Compound	Space group	System	Functional	Remark	Result
Ba2ZnSeO6	Fm-3m	-	PBE	-	density 6.438 g/cm^3; mean NN distance 2.102 Å; cell parameter a 8.099 Å; Se-site bond length averaged over the 6 nearest neighbours 1.872 Å
MnTaO2S2	Pm	at 8 GPa	r2SCAN	doubtful	V/N 14.6 Å³/atom
MnFePdNi₅	Amm2, no. 38	-3% (001) biaxial strain	PBE	-	distance from Ni to its farthest first-shell neighbor 2.677 Å; ε⊥ (normal to the (001) plane) 3.280 %
Hf₂TiNiSi₈	Pm, no. 6	+3% (001) biaxial strain	PBEsol	-	DOS near EF (about ±0.4 eV) 0.312 states/eV per atom; strain energy Es 13.49 meV atom⁻¹; direction-averaged in-plane stress σip (positive for tension) 4.607 GPa
SnGeSi2O8	Pmmm	-	PBE	doubtful: it includes the strain energy of another functional's geometry	formation energy per atom -1.82 eV atom⁻¹
InAl₃P₂As₂	Pmm2, no. 25	-	PET-OMAD-S (machine-learned potential)	-	V/N 22.8 Å³/atom
TaNiSi	F4̄3m, no. 216	constrained to the VNiSi lattice	PBE	-	DOS near EF (about ±0.2 eV) 0.646 states/eV per atom; ⟨vF⟩ 4.230 10⁵ m/s; largest single-site spin moment (m_max) 0.000 μ_B
AlPO₄	I4̄, no. 82	+2% biaxial strain in (001), no Poisson relaxation	PBEsol	without LO-TO splitting	top zone-centre optical mode 1102 cm⁻¹
rocksalt HfN	Fm3̄m, no. 225	-	AM05	-	DOS near EF (about ±0.2 eV) 0.298 states/eV per atom; ⟨vF⟩ 11.10 10⁵ m/s
GaAlAs₂	P3m1, no. 156	-	PBE0	-	calculated VBM–CBM gap 2.19 eV
HfNbO₄	I4₁/a, no. 88	-	PBE	-	energy relative to the R3̄m phase -34.32 meV atom⁻¹
Mn₃Co₃S₈	R3̄m, no. 166	-1.2% (0001) biaxial strain	PBE	-	total magnetic moment per atom 0.42 μB per atom